DFT results

We ran r2SCAN with HSE06 band edges + a hydrogenic model with r2SCAN's band mass on the Zn_Ga defect in zinc-blende GaP [F-43m] (at the chemical-potential limit giving the lowest formation energy, Δμ(Zn) = -0.2 eV, Δμ(Ga) = -0.65 eV (elemental references)) (remark: not checked against measurements) and found that its defect formation energy ΔH_D,q (q = 0, E_F = E_V) is 0.90 eV.
We ran r²SCAN on a Ga atom (bonded to 5 O; 1.98 Å from the defect) at an O vacancy (charge +2; the missing O was bonded to 3 Ga; nearest metals Ga at 2.0 Å, Ga at 2.1 Å, Ga at 2.5 Å, In at 3.0 Å and Ga at 3.3 Å) in amorphous InGaO_x (In/Ga = 1/5) (remark: such values missed their lab check; a learned potential made the glass) and found that its gallium-71 quadrupolar coupling C_Q is -24.1 MHz and its EFG asymmetry parameter η is 0.35.
When the surface reaction CH3CHC(O)CHCHCCH(ads) + O(ads) → CH2CHC(O)CHCHCCH(ads) + OH(ads) on Mo(110) is calculated with r2SCAN+rVV10//rev-vdW-DF2 (remark: the same calculation in rev-vdW-DF2 missed its lab check), the activation energy E_a (reference: reactants adsorbed separately) is 1.44 eV.
We ran r2SCAN ΔSCF on r2SCAN+rVV10 geometries on a Cl atom (in Cl3Si; bonded to Si; one of 3 alike) of reacted SiCl4 (split into Cl3Si (on O) and Cl (with no bond to the surface)) on AlN(10-10) with coadsorbed OH and H, one on each first-layer Al and N atom, respectively (adsorbed at an areal density of 1.08/nm²) (remark: its lab check passed, but had no case like this; the surface is metastable, as it has a lower form; other products may be lower) and found that its Cl 2p3/2 core ionization energy (relative to the vacuum level of the surface with no adsorbate, calibrated using one experimental peak) is 204.52 eV.